Formula	Symmetry	System	Theory	Remark	Result
MnLaSi₃	P6₃/mmc	-	PBE	-	total magnetic moment per atom 0.24 Bohr magnetons per atom
WNiPb₂O₆	Fm-3m	-	r2SCAN	-	maximum spin magnetic moment on a single atom 1.700 μB
WZrLi₂O₆	R3	-1.5% biaxial strain in the (0001) plane	SevenNet-0+D3(BJ) (machine-learned potential)	-	E_strained − E_unstrained 3.012 meV per atom; half-trace of the in-plane stress tensor (compression negative) -2.971 GPa
AuSbTe₂	P3m1	-	SevenNet-0 (machine-learned potential)	-	G_VRH 1.93 GPa; aggregate Young's modulus Y (VRH) 5.70 GPa; C11 44.14 GPa; C12 37.62 GPa; C13 30.72 GPa; C33 42.28 GPa
ZnCdSSe	Pmc2₁	-	PBEsol	without LO-TO splitting	highest Γ-point phonon frequency 283 cm⁻¹
B20 RuGe	P213	at 6 GPa	PBE	-	mean atomic volume 14.1 Å3/atom
Ge3Sn2SiN8	Pm	-	PET-OMat-S (machine-learned potential)	-	formation energy per atom -0.11 eV atom⁻¹
Ta5V3N8	Fmm2	+1.12% shear strain between [001] and [100]	LDA	-	average DOS within approximately ±0.4 eV of the Fermi level 0.135 states/eV per atom